Simulation summary

the gas-phase oxidative addition MoCp2 + GeH4 → MoH(GeH3)Cp2; ωB97X-D3(BJ); reaction entropy at 298 K and 1 bar -169.6 J/(mol K); zero-point contribution to the reaction enthalpy 16.3 kJ/mol
the gas-phase ligand exchange Ga(C2H5)F2 + Zn(C2H5)2 → Ga(C2H5)2F + Zn(C2H5)F; ωB97X-D3(BJ); reaction entropy at 298 K and 1 bar -10.4 J/(mol K); zero-point contribution to the reaction enthalpy 0.8 kJ/mol